Computed values

Compound; Space group; Case; Functional; Outward displacement from the bulk site (normal to the vicinal surface) [Å]; Mean change in its bond lengths from the bulk [%]
RuAl; No. 221; surface step with line direction [1-10] on the (110) plane, unreconstructed single-layer step, vicinal (2 2 -1) surface, terrace width 6.0 Å, most stable edge termination in PBEsol at mid-range chemical potentials, lowest-coordinated atom 7-fold Al, excess of 0.5 Al atoms per period relative to bulk plus terraces, for the 10-fold coordinated Al atom (cutoff 3.09 Å); DFT-PBEsol; -0.01; -0.6